Computed values

Compound & Symmetry & Case & Theory & Remark & Average electron effective mass [m₀] \\
\hline
Pb2B2O5 & P-1 & - & mBJ & - & 0.82 \\
ordered Ge$_{0.5}$Si$_{0.5}$O$_{2}$ & P2$_{1}$/c & +1.5% [001] uniaxial strain & PBEsol & - & 0.35 \\
NaAuC$_{2}$N$_{2}$ & R$\bar{3}$ & at 7.5 GPa & optB88-vdW & - & 0.06 \\
α-Fe$_{2}$O$_{3}$ & R$\bar{3}$c & - & r2SCAN & doubtful: the run may have ended in a false, metastable or unconverged electronic or spin state & 3.16 \\
MgCdSn$_{2}$O$_{4}$ & P4mm & - & LDA & - & 0.41 \\
Ba$_{2}$SrTi$_{3}$O$_{9}$ & P4mm & -1.6% biaxial strain parallel to (001) & PBE & - & 0.65 \\
LaLuTa2O8 & C2 & - & PBEsol & - & 1.44 \\
InGaScAlO$_{6}$ & Cm & +2.4% biaxial strain parallel to (001) & PBE & - & 0.34 \\
Ba$_{2}$ZrTiO$_{6}$ & P4/mmm & - & LDA & doubtful & 0.67 \\
ordered Sn$_{0.4}$Si$_{0.6}$C & R3m & +3% biaxial strain parallel to (10$\bar{1}$0) & PBEsol & - & 0.32 \\
ordered ZnS$_{0.75}$Se$_{0.25}$ & Pm & +1.5% [001] uniaxial strain & PBEsol & - & 0.15 \\
MgP$_{2}$SnS$_{6}$ & - & two-dimensional (2D) nanosheet & LDA & - & 0.72 \\
Ti2Si3C5 & R3m & -1.2% biaxial strain in the (0001) plane & r2SCAN & doubtful & 0.75 \\
cubic CsPbCl3 & Pm-3m & - & PBE & - & 0.28 \\
AuSbV$_{2}$O$_{7}$ & C2 & - & PBEsol & doubtful & 1.81 \\
La$_{3}$YO$_{6}$ & Cm & - & LDA & - & 1.17 \\